When Al on In's site with added F near the interface of amorphous HfO2 on amorphous In2O3 (3.0 Å into the amorphous In2O3 from interface 1) is calculated with r2SCAN (remark: one site in one model; the glass itself may hold the carrier; includes a wider rearrangement of the stack; involves a charge at which the stack's own anions bond to each other; the same calculation in HSE06 missed its lab check), the thermodynamic charge-state transition energy (+1/-1) measured from the valence band top of amorphous In2O3 is 0.52 eV.